- MgTi$_{2}$Rh$_{3}$ (P4/mmm, No. 123): hybrid DFT (HSE06) density of states within about 0.4 eV of the Fermi level 0.479 states/eV per atom